Simulation summary

Hf6Zr2C (space group Pmn21) by DFT (r2SCAN) -> formation enthalpy -0.2 eV/atom
CuSc2O4 (space group P21/c) by DFT (r2SCAN) -> formation enthalpy -2.9 eV/atom
AgCu2PO4 (space group P1) by r2SCAN+rVV10 -> computed energy band gap 0.0 eV
BaCu2(BO3)2 (space group I-42m) by r2SCAN+U -> largest altermagnetic band splitting 0.05 eV, mean altermagnetic spin-splitting energy ⟨ΔE⟩ 0.006 eV, energy by which the lowest altermagnetic ordering is favored over its best non-AM competitor 0.0 meV per magnetic atom